Q: What does PBE0-D3(BJ) on r2SCAN+rVV10 geometries give for the reaction Si-O + H2 → Si-H + H-O of one molecule with one Si-O bond in glassy SiO2 (one bond chosen for product stability, 1.64 Å long, coordination 4 O at the attacked Si and 2 Si at the leaving O, angle at that O 157°) (remark: barely checked against measurements; a learned potential made the glass; probably about 0.2 eV too low, to judge by coupled cluster on molecules)?
A: The energy of the activated complex relative to the free gas and the bare glass is 2.25 eV and the activation energy relative to the molecule's lowest-energy state next to the bond is 2.17 eV.

Q: What does LAK on r2SCAN geometries give for a Ga atom (bonded to 4 O; 3.08 Å from the defect) at an O vacancy (charge +2; the missing O was bonded to 2 In and 1 Zn; nearest metals Zn at 2.0 Å, In at 2.0 Å, In at 2.6 Å, Ga at 3.1 Å and Ga at 3.2 Å) in amorphous InGaZnO4 quenched at 270 K/ps (remark: such values missed their lab check; a learned potential made the glass)?
A: The quadrupole interaction constant C_Q of the ⁷¹Ga nucleus is 17.4 MHz.

Task: estimate the r2SCAN result for the vacancy-H pair (Vac_N–H_i) in beta-trisilicon tetranitride (charge -3, Cs symmetry, local vibrational mode: the highest of 2, mainly a stretch of Si-H).
Answer: KE(defect H)/KE(mode) 0.97, kinetic energy fraction of the mode localized on a Si neighbor at 1.56 Å from the defect H 0.02 and angle of the mode eigenvector to the crystallographic c axis at the defect's hydrogen atom 90 deg

Task: estimate the r2SCAN ΔSCF result for the N-Te pair (N_Si–Te_Si) in elemental silicon (Si) (charge +1, atom: N with 3 Si at 1.83 to 1.84 Å, part of the defect) (remark: such values missed their lab check; one k-point can split like atoms by about 0.3 eV).
Answer: N 1s core-level binding energy shift relative to substitutional N on the Si site in charge state -1 0.73 eV, initial-state contribution to the N 1s core-level shift relative to substitutional N on the Si site in charge state -1 0.63 eV and final-state relaxation contribution to the N 1s BE shift (reference: N on the Si sublattice at charge -1) 0.10 eV

Q: What does transition-state theory on optB88-vdW//r2SCAN+rVV10 give for the reaction C5H7O2* + H2O → Hacac + OH* at a full inhibitor layer of acetylacetone (enol) (bound by Hacac → C5H7O2* + ½ H2; 2.5 per nm²) on clean (0001) surface of ruthenium (1.57 nm² slab cell, gas phase at 10 Pa) (remark: r2SCAN+rVV10 missed its lab check on layers' densities and losses; a higher saddle may lie on the way; the loss may only thin the layer)?
A: The lg(r_net / s⁻¹) per site, competing pathways excluded, T = 150 °C is -1.7, the lg(r_net / s⁻¹) per site, competing pathways excluded, T = 250 °C is -0.9, the lg(r_net / s⁻¹) per site, competing pathways excluded, T = 350 °C is -0.7 and the lg(r_net / s⁻¹) per site, competing pathways excluded, T = 450 °C is -0.5.

Task: estimate the r2SCAN result for an In atom (bonded to 5 O at 2.04 to 2.61 Å) in amorphous In-Ga-Zn oxide (In:Ga:Zn = 1:3:2) (defect-free, quenched sample 1) (remark: such values missed their lab check, which had only other elements; a learned potential made the glass).
Answer: indium-115 quadrupolar coupling C_Q 265 MHz and quadrupolar asymmetry parameter η_Q 0.86

Task: estimate the LAK + defect scattering theory result for an Al self-interstitial in AlIr (space group #221) (remark: not checked against measurements; a host atom left its site as it relaxed; spin-orbit coupling would change it; another form may be the real one).
Answer: residual resistivity increase per at.% of defects, dilute limit 28.7 μΩ cm per at.%

Task: estimate the r2SCAN result for t-phase (P42/nmc) ZrO2 containing 12.5 at.% Y on a cation basis and compensating V_O on 3.12% of the O sites, with Y successively filling adjacent cation planes parallel to (001) of the polar phase (variable-cell relaxation to zero stress, Zr28Y4O62 supercell) (remark: the same calculation in r2SCAN+rVV10 missed its lab check; the polar phase is strongly distorted).
Answer: energy above the polar orthorhombic phase (Pca2_1) -29.1 meV per formula unit

Q: What does r2SCAN+rVV10 give for the Mo monomer on Ta(110) with a quarter of the first-layer atoms replaced by Pd (remark: the added element's arrangement is assumed)?
A: The shortest distance to an Ta atom at the transition state of the lowest-barrier hop is 2.39 angstrom, the height h at the TS of the most favorable hop, above the top atom of the clean surface is 1.85 angstrom, the q_Bader at the saddle point of the easiest hop is -0.31 e and the absolute Hirshfeld spin moment of the adatom at the saddle point of the easiest hop is 1.27 μB.

Q: What does rev-vdW-DF2 give for Cl in place of one Si atom 1.4 Å below the Si-terminated NiSi2(111) surface (Cl relaxes off the site) (remark: metastable, as the impurity lies over 1 eV lower away from the site)?
A: The Cl z-coordinate relative to the top atoms of the clean slab (positive towards vacuum) is -0.33 angstrom, the off-site relaxation distance of chlorine is 1.11 angstrom, the d_min(Cl–Ni) is 2.30 angstrom, the d_min(Cl–Si) is 2.60 angstrom, the net charge on chlorine (Bader partitioning) is -0.57 e and the maximal displacement magnitude among host atoms is 0.40 angstrom.

Task: estimate the HSE06 (partly with r2SCAN force constants) + T-matrix and Boltzmann transport result for Mn on Ga's site in wurtzite GaN (space group P63mc) (charge -1, 5 unpaired electrons, no free-carrier scattering, 1e20 defects/cm³) (remark: the same calculation in r2SCAN missed its lab check on dopants that give free carriers; the defect's scattering is probably a little low; leaves out scattering by the defect's spin or reorientation).
Answer: phonon thermal conductivity normal to the c-axis at 300 K 180 W m⁻¹ K⁻¹ and lattice thermal conductivity along the c axis at 300 K 175 W m⁻¹ K⁻¹

Q: What does HSE06 on r2SCAN geometries give for an O vacancy holding two H (charge +1; as two H on metals; the missing O was bonded to 2 In, 1 Ga and 1 Zn; nearest metals In at 2.1 Å, In at 2.1 Å, Ga at 2.3 Å, Zn at 2.8 Å and Ga at 3.3 Å) in amorphous In-Ga-Zn-O (In:Ga:Zn = 3:1:2) (remark: not checked against measurements; a learned potential made the glass; this form is never the stable one in HSE06)?
A: The second-moment width √M_2 of the full In, Ga and H ESR hyperfine envelope is 18.1 mT, the rms EPR linewidth ΔB_rms (whole pattern, In, Ga and H hyperfine structure, top-contributing nucleus left out) is 7.6 mT and the spin PR (fraction of the ~170-atom supercell) is 0.035.